Computed values

Formula  Space group  Case  Method  Electron affinity χ [eV]  measured
Ti2Pt2GaSb  I-42d  (001) surface, ending in half a plane of Pt over Ti2GaSb, from the bulk band edges  HSE06  3.44  -
(11-20)-oriented Mg5Te4Se surface  #156  Mg5Te4Se-terminated, with Mg5Te4Se beneath, from the bulk band edges  r2SCAN+rVV10  3.56  -
(001)-oriented Sn5Se4 surface  #14  Sn-terminated, with Se beneath, from the bulk band edges  r2SCAN+rVV10  4.64  -
(10-1)-oriented Sb2Se3 surface  #11  Se-terminated, with SbSe2 beneath, from the bulk band edges  r2SCAN+rVV10  4.44  Sb2Se3 (Pnma): electron affinity 4.15 eV
(001)-oriented Mg2Co3O8 surface  #2  Mg-terminated, with 4 O beneath, from the bulk band edges  r2SCAN+U  5.40  -
Bi3FeO6  Cmc21  (100) surface, ending in Bi over O, from the bulk band edges  HSE06  2.58  -
Ag2MgGeS4  I-4  (112) surface, ending in S over Ag2MgGe, from the bulk band edges  r2SCAN  5.24  -
(10-1)-oriented FeRuO4 surface  #14  terminated by 2 O, with FeRu beneath, from the bulk band edges  r2SCAN  6.59  -